(010)-oriented V₄NiGa surface (Cmmm), 18.6-Å-thick slab | DFT-HSE06 | theoretical band gap: 0.00 eV
(112̄0)-oriented Sc₄Zn₃Al surface (R3̄m), 9.4-Å-thick slab | HSE12 | theoretical band gap: 0.00 eV
ScHf₂Zr₄ (R3̄m) | DFT-HSE06 | theoretical band gap: 0.00 eV
(112̄0)-oriented MgCd₂Hg₂Te₅ surface (R3m), 4.6-Å-thick slab | DFT (LDA) | theoretical band gap: 2.00 eV
Ca2Zr3O8 (C2/m) | DFT-r2SCAN | theoretical band gap: 4.31 eV
PtAg, slab model of the (101̄1) surface, approximately 9 Å in thickness, {20-21}-oriented in the parent hexagonal frame, copper in place of the outermost silver | DFT-HSE06 | theoretical band gap: 0.00 eV
In₃Ga₃SeTe₅ (Cm), two-dimensional crystal, 2-layer-thick film | HSE06+D3 | theoretical band gap: 1.85 eV
ScGaAl₈N₁₀ (C2/m) | DD-RSH-CAM | theoretical band gap: 5.47 eV
CsCl-type YbIn | HSE03 | theoretical band gap: 0.00 eV
Fe₂Co₃, slab model of the (0001) surface, ~10 Å thick ({111} of the parent cubic lattice) | DFT-HSE06 (remark: not the ground state) | theoretical band gap: 0.00 eV
(100)-oriented Ag₇In₃ surface (C2/m), 14.6-Å-thick slab | DFT-HSE06 | theoretical band gap: 0.00 eV
W₃RuIr₂ (P4/mmm) | optB86b-vdW | theoretical band gap: 0.00 eV
TiMo₂RuN₄ (P3̄m1) | r2SCAN+D3(BJ)-ATM | theoretical band gap: 0.00 eV
Hf4MoPd (P4/mmm), (110) surface, 9.4 Å film | DFT-HSE06 | theoretical band gap: 0.00 eV
CdHg₄S₂Se₃ (Imm2) | BEEF-vdW | theoretical band gap: 0.00 eV
Cu₂GaAsSe₄ (I4̄2m) | DFT-HSE06 | theoretical band gap: 0.48 eV
(112̄0)-oriented BaCa₂Br₆ surface (P3̄1m), 14.7-Å-thick slab | DFT-HSE06 | theoretical band gap: 5.51 eV
(100)-oriented AuAl surface (Pnma), 6.2-Å-thick slab | v2-sregTM | theoretical band gap: 0.00 eV [experiment: bulk AuAl (phase not stated): band gap 0 eV (metallic, no gap)]
NbMoS₄ (Pmmn), two-dimensional crystal, 2-layer-thick film | MS-PBEl | theoretical band gap: 0.00 eV
Fe₆PdPt₃Ni₄ (P1) | DFT-HSE06 | theoretical band gap: 0.00 eV
(010)-oriented La₃In₂ surface (Immm), 3.7-Å-thick slab | DFT-HSE06 | theoretical band gap: 0.00 eV
YMnAu₄, slab model of the (110) surface, t ≈ 8 Å, outermost Au atoms replaced with Cu | DFT-HSE06 | theoretical band gap: 0.00 eV
ZnN₆ (C2) | DFT-HSE06 | theoretical band gap: 5.15 eV
(101̄0)-oriented Sr₃P₂ surface (P3̄m1), 8.8-Å-thick slab | HISS+SOC | theoretical band gap: 0.48 eV
LaNi4In6 (I-42m) | DFT-r2SCAN | theoretical band gap: 0.00 eV
NiAgAl3 (R3m), (11-20) surface, 7.1 Å film | HSE12s | theoretical band gap: 0.00 eV
RuNiSi, (001) film, about 10 Å thick (on the ordered crystal's own axes), with Ir for the outermost Ni | HISS | theoretical band gap: 0.00 eV
Cs2KRbIn4O4 (P1) | DFT (LDA) | theoretical band gap: 0.69 eV
(100)-oriented Zr₃CoGe₂ surface (Pnma), 16.0-Å-thick slab | DFT-HSE06 | theoretical band gap: 0.00 eV
Ta₂VRu₅ (Pbam) | DFT-HSE06 | theoretical band gap: 0.00 eV
Cu₃SbTe₄ (Fmm2) | DFT-r2SCAN | theoretical band gap: 0.00 eV
(010)-oriented BaMgO₂ surface (Pnma), 5.2-Å-thick slab | HISS | theoretical band gap: 3.75 eV